{"formula": "Hf3Si2", "sg": "P4/mbm", "case": "Ge_Si defect, site fraction 1/12", "xc": "r²SCAN", "density of electronic states g(E) within roughly 0.4 eV on either side of the Fermi level [states/eV per atom]": 0.616}